DFT results

Calculations on PdPt$_{2}$As (space group Cmcm) with DFT (r2SCAN) yield an E$_{form}$ of -0.22 eV atom⁻¹.
With DFT (r2SCAN), we obtain for Ra$_{2}$Cu$_{3}$O$_{4}$Cl$_{2}$ (space group I4/mmm) a net μ$_{spin}$ (SOC) of 0.93 μB per formula unit.